Within DFT-LDA, rhombohedral Cs2Sc2SO3 (R-3m) (on the lattice of Cs2Al2SO3) is found to have a computed band gap of 3.94 eV.
high quartz (silicon(IV) oxide) (+0.5% biaxial strain in the (0001) plane) was studied in WC, where its computed band gap equals 5.86 eV. Measurements on unstrained SiO2 (phase not stated) find a band gap of 9.0 eV (indirect).